Computed values

1. Mg9Se8I2 (P-3m1): DD-RSH-CAM with spin-orbit coupling calculated minimum direct energy gap less the fundamental gap with the dielectric-dependent range-separated hybrid DD-RSH-CAM 0.29 eV
2. AgAs2CdLa (P3m1, #156): DD-RSH-CAM with spin-orbit coupling calculated minimum direct energy gap less the fundamental gap with the dielectric-dependent range-separated hybrid DD-RSH-CAM 0.12 eV